Simulation summary

| formula | space group | functional | mean atomic volume [Å3/atom] |
|---|---|---|---|
| Mg₂Ge₂P₃As | C2, monoclinic | DFT (PBEsol) | 23 |